{"formula": "Ge3Se4", "sg": "C2/m, #12", "case": "+1.6% isotropic strain within the (010) plane", "xc": "hybrid DFT (HSE06)", "computed band gap Eg [eV]": 0.00}
{"formula": "BeCaO2", "sg": "I-42d, #122", "case": "+0.5% isotropic strain within the (001) plane", "xc": "DFT (r2SCAN)", "computed minimum direct energy gap [eV]": 5.366}